Computed values

[LAK] single missing O atom in a stack of amorphous ZrO2 between two Pt(111) electrodes, 2.1 Å from the outermost electrode layer at interface 2, site with 1 Pt + 3 Zr nearest neighbours, areal density 9.9×10¹³ cm⁻² (remark: one site in one model; run without spin): Bader charge transfer from defect to electrode, in electrons gained by the electrode = 1.00
[r²SCAN] Cl on O's site in a stack of monoclinic HfO2(001) between TaC(001) electrodes, 2.3 Å from the outermost electrode layer at interface 1, site with 2 Hf + 1 Ta nearest neighbours, areal density 7.5×10¹³ cm⁻² (remark: one site in one model): Bader charge transfer from defect to electrode, in electrons gained by the electrode = 0.48, shortest bond length of the Cl atom, to Hf = 2.51 Å, charge state of the Cl atom by Bader charge partitioning = -0.70 e
[LAK] N interstitial in a stack of monoclinic HfO2(001) between two TiN(111) electrodes, 1.4 Å from the terminating plane of the electrode at interface 1, density per area 6.3×10¹³ cm⁻² (remark: one site in one model): Bader charge transfer from defect to electrode, in electrons gained by the electrode = -0.83, charge state of the N atom by Bader charge partitioning = -1.91 e
[HSE] interstitial F in a stack of orthorhombic Hf0.5Zr0.5O2 between W(001) electrodes with 6.0 more O per nm², 2.5 Å from the electrode's outer plane at interface 1, 7.5×10¹³ per cm² (remark: one site in one model; the defect moves or rebonds away from this site): Bader charge transfer from defect to electrode, in electrons gained by the electrode = -0.57, charge state of the F atom by Bader charge partitioning = -0.81 e
[LAK] Y on Si's site in a stack of amorphous SiO2 between Mo(110) electrodes with 1.8 more O per nm², in amorphous SiO2, 3.9 Å from the outermost electrode layer at interface 1, site with 4 O nearest neighbours, areal density 8.9×10¹³ cm⁻² (remark: one site in one model; the defect moves or rebonds away from this site): Bader charge transfer from defect to electrode, in electrons gained by the electrode = -0.44, charge state of the Y atom by Bader charge partitioning = 2.28 e
[HSE] Si replacing Hf in the Mo(110)/m-HfO2(010)/Mo(110) MIM stack, 2.9 Å from the outermost electrode layer at interface 1, site with 1 Mo + 5 O nearest neighbours, areal density 9.4×10¹³ cm⁻² (remark: one site in one model; includes another atom's leaving its site): Bader charge transfer from defect to electrode, in electrons gained by the electrode = -0.84, charge state of the Si atom by Bader charge partitioning = 1.98 e
[HSE] O_i in an amorphous-Al2O3 stack bounded by W(110) electrodes, with 6.2 more O atoms per nm², 1.3 Å from the terminating plane of the electrode at interface 2, density per area 8.8×10¹³ cm⁻² (remark: one site in one model; unstable Bader basins): Bader charge transfer from defect to electrode, in electrons gained by the electrode = -1.13, charge state of the O atom by Bader charge partitioning = -1.37 e
[GGA-PBEsol] H_i in an a-ZrO2 stack between TiN(001) electrodes with 5.2 O/nm² in excess, 2.0 Å from the terminating plane of the electrode at interface 1, density per area 8.6×10¹³ cm⁻² (remark: one site in one model): Bader charge transfer from defect to electrode, in electrons gained by the electrode = 0.32, charge state of the H atom by Bader charge partitioning = 0.59 e